Computed values

[Kwant] zinc-blende GaSb in F-43m, inversion: 0.86, field: 1.5: tunnelling current density JT = 133.2 kA/cm²